HCl-dosed m-HfO2(-111), initially clean, at an uptake of 5.3 HCl nm⁻², lateral cell area of 1.31 nm² | r2SCAN+rVV10 (remark: a rebuilt layer, which a real surface needn't reach) | mean QTAIM (Bader) atomic charge of added Cl bonded to 2 Hf -0.69 e | ⟨d(Cl–Hf)⟩ for added Cl bonded to 2 Hf 2.618 Å
(2×1)-reconstructed Si(100) with one Cl on every dimer atom after Cl→F exchange of 3.4 per nm², lateral cell area of 1.18 nm² | r2SCAN+rVV10 | mean QTAIM (Bader) atomic charge of added F bonded to 1 Si -0.87 e | ⟨d(F–Si)⟩ for added F bonded to 1 Si 1.601 Å